Q: What does PBE give for 2H-silicon carbide (remark: doubtful: it includes the strain energy of another functional's geometry)?
A: The energy relative to the R3m phase is 3.43 meV/atom.